Task: estimate the vdW-DF-C09 result for tetragonal SnGe$_2$Si$_5$ [I-42m] (remark: without LO-TO splitting).
Answer: maximum zone-center phonon frequency (no LO-TO splitting) 481 cm^-1